First-principles data

At the r2SCAN+SOC level, a neutral vacancy on the scandium sublattice (site 2 of 5) in Sc<sub>5</sub>Te<sub>2</sub> (No. 63) (28-atom cell, Sc-rich) (remark: doubtful: it includes the strain energy of another functional's geometry) shows a defect formation enthalpy ΔH<sub>f</sub> of 0.4 eV.
At the DFT-HSE06 level, a neutral zirconium interstitial in Zr<sub>4</sub>NbN<sub>4</sub> (No. 87) (36-atom cell, from the pure elements) (remark: doubtful: it includes the strain energy of another functional's geometry) shows a defect formation enthalpy ΔH<sub>f</sub> of 8.6 eV.
According to DFT-HSE06, neutral antisite selenium on the aluminum sublattice in InAlSe<sub>2</sub> (No. 160) (28-atom cell, from the pure elements) (remark: doubtful: it includes the strain energy of another functional's geometry) has a defect formation enthalpy ΔH<sub>f</sub> of 4.0 eV.
According to r2SCAN+D3(BJ), a neutral vacancy on the magnesium sublattice (site 2 of 2) in Mg<sub>2</sub>Sn<sub>3</sub>ZnO<sub>6</sub> (No. 6) (24-atom cell, from the pure elements) has a defect formation enthalpy ΔH<sub>f</sub> of 5.9 eV.
At the DFT (LDA) level, a neutral vacancy on the silicon sublattice (site 2 of 5) in SnSi<sub>11</sub> (No. 157) (36-atom cell, Sn-rich) (remark: doubtful: it includes the strain energy of another functional's geometry) shows a defect formation enthalpy ΔH<sub>f</sub> of 2.8 eV.
At the SOGGA11 level, a neutral vacancy on the chromium sublattice in Ca<sub>2</sub>CrTaO<sub>6</sub> (No. 12) (40-atom cell, from the pure elements) (remark: not the ground state; doubtful: it includes the strain energy of another functional's geometry) shows a defect formation enthalpy ΔH<sub>f</sub> of 5.3 eV.
At the DFT-PBEsol level, neutral antisite tellurium on the tin sublattice in SrSn<sub>2</sub>Te<sub>3</sub> (No. 164) (24-atom cell, from the pure elements) shows a defect formation enthalpy ΔH<sub>f</sub> of 1.9 eV.
According to DFT (LDA), a neutral Ga vacancy (next to 2 N) in Ga4NPAs2 (Amm2) (32-atom cell, from the pure elements) (remark: doubtful: it includes the strain energy of another functional's geometry) has a defect formation enthalpy ΔH<sub>f</sub> of 2.2 eV.
At the optB88-vdW level, a neutral vacancy on the sulfur sublattice (next to 4 Pb and 2 Sn) in Pb<sub>3</sub>SnS<sub>4</sub> (No. 2) (32-atom cell, from the pure elements) (remark: doubtful: it includes the strain energy of another functional's geometry) shows a defect formation enthalpy ΔH<sub>f</sub> of 2.4 eV.
At the SCAN level, a neutral strontium interstitial in SrPbTeO<sub>6</sub> (No. 149) (27-atom cell, from the pure elements) (remark: doubtful: it includes the strain energy of another functional's geometry) shows a defect formation enthalpy ΔH<sub>f</sub> of -3.8 eV.
At the DFT (LDA) level, a neutral vacancy on the gallium sublattice (next to 2 Ga, 2 Hf and 5 Zr) in HfZrGa<sub>2</sub> (No. 5) (32-atom cell, from the pure elements) (remark: doubtful: it includes the strain energy of another functional's geometry) shows a defect formation enthalpy ΔH<sub>f</sub> of 3.4 eV.
According to DFT-HSE06, a neutral Ti-on-Pd antisite in Ti3Ir2Pd (P4/mmm) (24-atom cell, from the pure elements) (remark: doubtful: it includes the strain energy of another functional's geometry) has a defect formation enthalpy ΔH<sub>f</sub> of 1.2 eV.
According to DFT (LDA), a neutral Ti-on-Sn antisite in TiSnS4 (P-3m1) (36-atom cell, from the pure elements) (remark: doubtful: it includes the strain energy of another functional's geometry) has a defect formation enthalpy ΔH<sub>f</sub> of -2.1 eV.
According to optPBE-vdW, a neutral In vacancy (site 1 of 5) in In5GaAs4Sb2 (Pmm2) (24-atom cell, from the pure elements) (remark: doubtful: it includes the strain energy of another functional's geometry) has a defect formation enthalpy ΔH<sub>f</sub> of 2.8 eV.
At the DFT-HSE06 level, a neutral vacancy on the strontium sublattice in Sr<sub>2</sub>Ir<sub>4</sub>SnSb<sub>3</sub> (No. 115) (30-atom cell, from the pure elements) (remark: doubtful: it includes the strain energy of another functional's geometry) shows a defect formation enthalpy ΔH<sub>f</sub> of 3.7 eV.
According to DFT-PBEsol, a neutral lanthanum interstitial in Sr<sub>2</sub>LaNbN<sub>4</sub> (No. 31) (32-atom cell, from the pure elements) (remark: doubtful) has a defect formation enthalpy ΔH<sub>f</sub> of 3.4 eV.